r²SCAN ΔSCF on HSE06 geometries gives a Si atom (bonded to 1 F at 1.61 Å and 3 Si at 2.33 to 2.35 Å; bonded to the added F; 1.0 Å into the Si from the interface) at a Si dangling bond (backed by three Si, a model of the Pb1 centre) with added F (charge 0; 0.2 Å into the Si from the interface) in a stack of Si(001)–SiO2 interface model 3 (remark: atoms' shifts narrowly missed their lab check; one small model of the interface; the frozen core made Si's shifts 12% too large in test molecules) a BE(Si 2p) − mean BE(Si 2p inside defect-free Si) of 1.07 eV.